formula	space group	functional	result
Ti3In	Pm-3n	DFT-LDA	cell volume per atom 16.7 Å³/atom
Y2ScAlS6	R3	r2SCAN meta-GGA	lattice parameter a 6.606 Å; c-axis length 17.34 Å; density 3.361 g/cm³; average distance from each atom to its closest neighbor 2.509 Å